crystal & symmetry & system & method & result \\
\hline
Ni4ScTl & F-43m, No. 216 & element: Ni & r²SCAN, with a core hole & average Ni 2p3/2 binding energy (core-hole method) 852.26 eV; range of Ni 2p3/2 core-level binding energies across sites 0.00 eV \\
CdHfO3 & Cmcm & - & PBE & magnetic moment per atom 0.00 μB per atom \\
BaBrKTe & R3m, No. 160 & - & HSE06 & theoretical bandgap 2.38 eV \\
Al3Pd4Zn & R-3m, No. 166 & - & r2SCAN & spectral width of the hyperbolic region 0.00 eV; chroma in the L*a*b* color space 48; CIELAB lightness 85; a* (CIE 1976 L*a*b*) 4; yellowness (b*) 48; lowest plasma energy Ep over electric-field directions 7.32 eV \\